{"formula": "amorphous SiO2 with 4.1 OH per nm²", "case": "Si atom (in C4H10OSi; bonded to O and C, and to 2 O of the surface) of the adsorbed product of the step O-H* + O-Si(nPr)(OMe)2* → (O)2Si(nPr)(OMe)* + MeOH (earlier: Si(nPr)(OMe)3 binds at O-H and loses OMe as MeOH), coverage 0.69 per nm²", "xc": "r²SCAN on r²SCAN+rVV10 geometries", "remark": "one small patch, and a learned potential made the glass; the surface is metastable, as it has a lower form; the product may have lower forms", "atoms-in-molecules (AIM) charge on Si in the ground state [e]": 3.09, "Si Bader charge (core-hole state, incl. hole charge) [e]": 2.91, "ΔN_Bader of the adsorbate (core-hole state minus ground state, overestimates charge transfer)": 0.37}
{"formula": "silicon (100) surface in the 2×1 reconstruction with one chlorine atom bonded to each dimer atom", "case": "surface Si atom (bonded to Cl and 2 Si, and to F of the adsorbate; 1.7 Å below the adsorbate-free surface's top heavy atom; one of 2 alike) beside reacted F2 (split into 2 × F (on Si)), surface coverage 0.85 nm⁻²", "xc": "r²SCAN on r²SCAN+rVV10 geometries", "remark": "other products may be lower", "atoms-in-molecules (AIM) charge on Si in the ground state [e]": 1.52, "Si Bader charge (core-hole state, incl. hole charge) [e]": 0.79, "full span of initial-state Si 2p3/2 XPS shifts within the set of like atoms (highest − lowest) [eV]": 0.20}
{"formula": "4H-SiC", "sg": "P63mc", "case": "interstitial O, 4H polytype, charge -2", "xc": "r²SCAN", "4-atom average of the Si net atomic charge (Bader) at 1.8 Å from the defect center [e]": 2.78, "6-atom average of the C net atomic charge (Bader) at 2.3 Å from the defect center [e]": -2.71, "5-atom average of the Si net atomic charge (Bader) at 3.6 Å from the defect center [e]": 2.74, "net Bader charge of one carbon atom located 3.7 Å from the centre of the defect [e]": -2.72, "net Bader charge of one carbon atom located 3.8 Å from the centre of the defect [e]": -2.71}
{"formula": "pristine NiSi(010) in the Pnma setting with b as the smallest lattice parameter", "case": "surface Si atom (bonded to 4 Ni and Si, and to N of the adsorbate; level with the adsorbate-free surface's top heavy atom; one of 2 alike) beside intact adsorbed benzotriazole, surface coverage 0.89 nm⁻²", "xc": "r²SCAN on r²SCAN+rVV10 geometries", "remark": "the thin slab distorts; the surface is metastable, as it has a lower form", "atoms-in-molecules (AIM) charge on Si in the ground state [e]": 0.95, "Si Bader charge (core-hole state, incl. hole charge) [e]": 0.27, "full span of initial-state Si 2p3/2 XPS shifts within the set of like atoms (highest − lowest) [eV]": 0.12}